| Crystal | System | Method | Remark | v$_{L}$ along c at constant D [km/s] |
|---|---|---|---|---|
| wurtzite GaN doped with 25% Sc on the cation sites | (0001) film, +3% biaxial strain, one Ga$_{36}$Sc$_{12}$N$_{48}$ SQS | LDA | not checked against measurements | 6.90 |
| w-GaN | σ = 0 | r2SCAN | not checked against measurements | 8.14 |